Computed values

* silicon carbide (F4̄3m), under uniaxial compression along [111], all other stress components relaxed: DFT (PBEsol) (remark: not checked against measurements) ideal strength in compression (first peak of true stress vs. strain) 114.5 GPa, engineering compressive strain at the ideal compressive strength 24 %
* titanium aluminide (P4/mmm), L1_0 structure, uniaxial compression along [100], other stresses relaxed: DFT (PBEsol) (remark: not checked against measurements) ideal strength in compression (first peak of true stress vs. strain) 10.1 GPa, engineering compressive strain at the ideal compressive strength 14 %